DFT results

compound; symmetry; case; functional; result
InH2F; P4/mmm, #123; -1.5% isotropic strain within the (001) plane; DFT-LDA; density of states within about 0.2 eV of the Fermi energy 0.068 states/eV per atom
Pb2TiSnO6; Pmm2; -1% biaxial strain in the (100) plane; MACE-MPA-0 (machine-learned potential); volume per atom 13.6 Å³ per atom